According to LDA, Al6P3As2Sb [P3m1] (on the lattice of Ga6P3As2Sb) has a calculated minimum direct energy gap of 0.470 eV.

According to HSE06, IrPtGe$_4$ [P4/mmm] has a volume of 17.5 Å³ per atom.

According to PET-OMat-S (machine-learned potential), Sr$_4$N$_2$BrI [R$\bar{3}$m] has a volume of 26.3 Å³ per atom.

According to PBE0, Ba$_2$TlNbO$_6$ [Fm$\bar{3}$m] has a calculated energy band gap of 4.58 eV.

At the mBEEF level, BaSnTe$_2$ [R$\bar{3}$m] shows an electron effective mass of 0.25 m₀.

At the HSEsol level, Cs$_2$SrMnI$_4$Br$_2$ [I4/mmm] shows a net magnetic moment μ of 0.50 μB per atom.

According to LDA, L21 TaNi$_2$Ga (on the lattice of HfNi2Ga) (remark: without LO-TO splitting) has a top zone-centre optical mode of 180 cm⁻¹.

At the LDA level, VN [P$\bar{6}$2m] shows a DOS within ~0.2 eV of E$_F$ of 0.317 states/eV per atom.

At the DD-RSH-CAM level, BaCaY$_4$O$_8$ [F$\bar{4}$3m] shows a calculated energy band gap of 6.75 eV.

According to PET-OMAD-S (machine-learned potential), LiZnAs [P6$_3$/mmc] has a bulk modulus K of 54 GPa.

According to PET-OMat-S (machine-learned potential), Y$_2$ZnPd$_3$ [R$\bar{3}$m] has a lowest ω$_{opt}$(Γ) (< 0 if imaginary) of 55.85 cm⁻¹.

According to rVV10, NbSnSSe$_3$ [P3m1] (remark: without LO-TO splitting) has a top zone-centre optical mode of 304 cm⁻¹.